Computed values

Calculations on a surface O atom (bonded to Zr, and to Zr of the adsorbate; 0.6 Å above the adsorbate-free surface's top heavy atom) beside the adsorbed product of the step (O)2Zr(NEtMe)2* + H2O → (O)2Zr(NEtMe)(OH)* + HNEtMe (earlier: Zr(NEtMe)4 binds at O-H and loses NEtMe as HNEtMe, then the grafted group loses NEtMe as HNEtMe to another O-H) on hydroxylated monoclinic ZrO2 (-111) facet with 4.5 μ-OH groups per nm² (coverage 0.75 per nm²) with r2SCAN on r2SCAN+rVV10 geometries (remark: the product may have lower forms) yield a ground-state Bader charge of O of -1.22 e and a net Bader charge of the core-ionized oxygen atom, core-hole charge included of -0.75 e.
With r2SCAN on r2SCAN+rVV10 geometries, we obtain for a surface O atom (bonded to 2 Hf, and to Si of the adsorbate; level with the adsorbate-free surface's top heavy atom) beside reacted SiCl4 (split into Cl3Si (on Hf and O) and Cl (on Hf)) on fluorinated monoclinic HfO2(001) with 7.6 × 10¹⁴ bridging F atoms/cm² (coverage 0.95 per nm²) (remark: one of several forms of this termination; the surface is metastable, as it has a lower form; other products may be lower) a ground-state Bader charge of O of -1.49 e and a net Bader charge of the core-ionized oxygen atom, core-hole charge included of -0.88 e.